DFT results

Calculations on the reaction SiH3SiH* → SiH3* + SiH* on Co/Si-terminated CoSi2(110) with rev-vdW-DF2 (remark: not checked against measurements) yield an energy change of the surface reaction, each species adsorbed on its own of -0.21 eV.
With HSE06-D3(BJ)//r2SCAN+rVV10, we obtain for the reaction O-GaEt2* + O → O-GaEt(CH2CH2)* + OH (hydrogen abstraction by a radical; following O-H* + GaEt3 → O-GaEt2* + C2H6; the grafted Ga is bonded to one O and one OH of the surface) on hydroxylated β-Ga2O3(010) with a terminal-OH coverage of 5.8 per nm² and a bridging-OH coverage of 5.8 per nm² (1.37 nm² simulation cell) (remark: not checked against measurements) a reaction energy with both reactants and products at infinite separation of -0.44 eV.
Calculations on SiF2I(ads) → SiFI(ads) + F(ads) on tetragonal MoSi2(110) (Mo/Si termination) with rev-vdW-DF2 (remark: not checked against measurements) yield an energy change of the surface reaction, each species adsorbed on its own of 0.85 eV.
With optB88-vdW//rev-vdW-DF2, we obtain for the reaction Ti(C6H6)* → Ti* + C6H6* on Si/Ti-terminated C54-TiSi2(131) (axes a < b < c) (remark: this method puts whole depositions too far uphill) an energy change of the surface reaction, each species adsorbed on its own of 0.93 eV.
Calculations on the AlH2(CH3)* → AlH(CH3)* + H* step on Al-terminated D0₂₃-ZrAl3(110) with r2SCAN+rVV10//rev-vdW-DF2 (remark: this method puts whole depositions too far uphill) yield an energy change of the surface reaction, each species adsorbed on its own of 0.20 eV.
Calculations on Ti(CH3)Cl3* → Ti(CH3)Cl2* + Cl* on the Al-terminated Al3Ti(110) surface with optB88-vdW//rev-vdW-DF2 (remark: this method puts whole depositions too far uphill) yield an energy change of the surface reaction, each species adsorbed on its own of 0.39 eV.
Calculations on Al(CH3)2F* dissociation into Al(CH3)F* and CH3* on Rh(211) with optB88-vdW//rev-vdW-DF2 (remark: this method puts whole depositions too far uphill) yield an energy change of the surface reaction, each species adsorbed on its own of -0.27 eV.
With ωB97M-V//r2SCAN+rVV10, we obtain for the ligand transfer Cl* + Htfac → tfac* + HCl (tfac = trifluoroacetylacetonate), which hands tfac to a top Hf atom (originally bonded to 4 O and 3 Cl) on Cl-terminated (-111) surface of monoclinic HfO2 with 9.2 Cl atoms per nm² (in-plane supercell area: 1.31 nm2) (remark: not checked against measurements; a far lower form of the product probably exists; includes the strain of a crowded layer) an energy of the separated products relative to the separated reactants of 0.30 eV, an energy of reaction from the isolated reactants to the adsorbed products, without desorption of 0.10 eV and an energy of the desorbed gaseous product relative to its adsorbed state of 0.20 eV.
Calculations on SiClOCH3* dissociation into CH3O* + SiCl* on the silicon-terminated (210) surface of HfSi (b < c < a setting) with RPBE//rev-vdW-DF2 (remark: not checked against measurements) yield an energy change of the surface reaction, each species adsorbed on its own of -0.25 eV.
With rev-vdW-DF2, we obtain for the elementary step CH3CH2C* → CH3CHC* + H* on the Al/Cu-terminated η2-CuAl(001) surface, with cell axes ordered b < c < a (remark: not checked against measurements) an energy change of the surface reaction, each species adsorbed on its own of 0.38 eV.
Calculations on the ligand transfer F* + HCl → Cl* + HF, which hands Cl to the added Ga atom (originally bonded to 6 F) on GaF3(01-12) with an extra GaF3 formula unit (in-plane supercell area: 2.01 nm2) with ωB97M-V//r2SCAN+rVV10 (remark: not checked against measurements; a surface atom is also pulled from its site) yield an energy of reaction from the isolated reactants to the adsorbed products, without desorption of -1.28 eV.
With rev-vdW-DF2, we obtain for the step HCOOH* + Cl* → HCOO* + HCl* on Mo(321) with a preadsorbed Cl coverage of 7.2 nm⁻² (periodic surface cell of 1.11 square nanometres) (remark: not checked against measurements; the layer rearranges into a higher form than its reference, and a lower one may exist) an energy change of the surface reaction, each species adsorbed on its own of 1.23 eV.